{"compound": "orthorhombic Ag1 B1 Pd3", "space_group": "Amm2", "method": "r²SCAN", "mean interband ε2 from 800 to 2500 nm": 23}
{"compound": "orthorhombic Ge2 Nb1 Ta1 Zr2", "space_group": "Immm", "method": "r²SCAN", "mean interband ε2 from 800 to 2500 nm": 31}
{"compound": "hexagonal Cu1 Sn1 Y1", "space_group": "P63mc", "method": "r²SCAN", "mean interband ε2 from 800 to 2500 nm": 12}
{"compound": "hexagonal Ag3 Cu2 Sr1", "space_group": "P6/mmm", "method": "r²SCAN", "mean interband ε2 from 800 to 2500 nm": 20}
{"compound": "orthorhombic Al16 La2 Ni9", "space_group": "Immm", "method": "r²SCAN", "mean interband ε2 from 800 to 2500 nm": 36}
{"compound": "tetragonal Ac1 O1 P1 Tc1", "space_group": "P4/nmm", "method": "r²SCAN", "mean interband ε2 from 800 to 2500 nm": 5.4}
{"compound": "monoclinic Ge2 La2 Si1", "space_group": "C2/m", "method": "r²SCAN", "mean interband ε2 from 800 to 2500 nm": 31}
{"compound": "monoclinic Hf4 Ir1 Rh5", "space_group": "C2/m", "method": "r²SCAN", "mean interband ε2 from 800 to 2500 nm": 39}
{"compound": "tetragonal B2 Co1 Fe1 Y1", "space_group": "I-4m2", "method": "r²SCAN", "mean interband ε2 from 800 to 2500 nm": 29}
{"compound": "orthorhombic N2 Pt1 Zr4", "space_group": "Cmcm", "method": "r²SCAN", "mean interband ε2 from 800 to 2500 nm": 34}
{"compound": "hexagonal Cu1 Pb1 Sm1", "space_group": "P63mc", "method": "r²SCAN", "mean interband ε2 from 800 to 2500 nm": 16}
{"compound": "SrInGa", "space_group": "C2/m", "method": "r²SCAN", "mean interband ε2 from 800 to 2500 nm": 28}
{"compound": "tetragonal Ga2 Hf1 Sc1", "space_group": "P4/mmm", "method": "r²SCAN", "mean interband ε2 from 800 to 2500 nm": 21}
{"compound": "orthorhombic Ge4 Pd4 Tm3", "space_group": "Immm", "method": "r²SCAN", "mean interband ε2 from 800 to 2500 nm": 21}
{"compound": "tetragonal Mg1 Sn1 Y2", "space_group": "P4/mmm", "method": "r²SCAN", "mean interband ε2 from 800 to 2500 nm": 21}
{"compound": "orthorhombic Au2 In1 Ni2", "space_group": "Imma", "method": "r²SCAN", "mean interband ε2 from 800 to 2500 nm": 33}
{"compound": "cubic Ba4 Bi3 O12 Sr1", "space_group": "Im-3m", "method": "r²SCAN", "mean interband ε2 from 800 to 2500 nm": 0.37}
{"compound": "ScNi6Ge6", "space_group": "P6/mmm", "method": "r²SCAN", "mean interband ε2 from 800 to 2500 nm": 36}
{"compound": "Pd2Zn", "space_group": "Pnma", "method": "r²SCAN", "mean interband ε2 from 800 to 2500 nm": 39}
{"compound": "tetragonal Ag2 Ba1 P2", "space_group": "I4/mmm", "method": "r²SCAN", "mean interband ε2 from 800 to 2500 nm": 9.8}
{"compound": "monoclinic Sn1 Sr2 Zn2", "space_group": "C2/m", "method": "r²SCAN", "mean interband ε2 from 800 to 2500 nm": 26}
{"compound": "Ca4PtSn3", "space_group": "Pmm2", "method": "r²SCAN", "mean interband ε2 from 800 to 2500 nm": 15}
{"compound": "rhombohedral Ge1 Pd4 Se8", "space_group": "R-3m", "method": "r²SCAN", "mean interband ε2 from 800 to 2500 nm": 23}
{"compound": "rhombohedral Mo1 V4", "space_group": "R-3m", "method": "r²SCAN", "mean interband ε2 from 800 to 2500 nm": 43}
{"compound": "Co4Al11", "space_group": "P-1", "method": "r²SCAN", "mean interband ε2 from 800 to 2500 nm": 31}
{"compound": "tetragonal Ag2 Al1 Au1", "space_group": "P4/nmm", "method": "r²SCAN", "mean interband ε2 from 800 to 2500 nm": 33}
{"compound": "monoclinic Ga2 Y1 Zn3", "space_group": "C2/m", "method": "r²SCAN", "mean interband ε2 from 800 to 2500 nm": 37}
{"compound": "orthorhombic Pd2 Rh3 Ta3", "space_group": "Pmmm", "method": "r²SCAN", "mean interband ε2 from 800 to 2500 nm": 44}
{"compound": "hexagonal Ga1 Hf1 Ni1", "space_group": "P-62c", "method": "r²SCAN", "mean interband ε2 from 800 to 2500 nm": 25}
{"compound": "orthorhombic Co1 Ni1 Pt1 Ti1", "space_group": "Pmmm", "method": "r²SCAN", "mean interband ε2 from 800 to 2500 nm": 26}
{"compound": "tetragonal C1 Sb1 Sc1 Y2", "space_group": "P4/mmm", "method": "r²SCAN", "mean interband ε2 from 800 to 2500 nm": 16}
{"compound": "orthorhombic B2 Cr1 Ta1", "space_group": "Amm2", "method": "r²SCAN", "mean interband ε2 from 800 to 2500 nm": 29}